Within DFT (r2SCAN), the (001) surface plane of Co$_2$Pd$_2$Pt (P4/mmm) is found to have a r²SCAN ΔE$_{ads}$(O) of 1.41 eV.
Within DFT (r2SCAN), NbV7O20 (P1) is found to have an elastic shear modulus of 34 GPa and an elastic modulus of 76 GPa.
Within DFT (r2SCAN), CsSb$_4$O$_6$I (P6/mmm) is found to have a magnetization M of 0.00 μB/atom.
The (0001) surface of LiTlBaMg(PO4)2(SO4) (P-3) was studied in band alignment in G0W0 (on r2SCAN's bands), where its G0W0 ionization potential equals 9.12 eV and its one-shot GW electron affinity at the most stable facet equals 4.31 eV.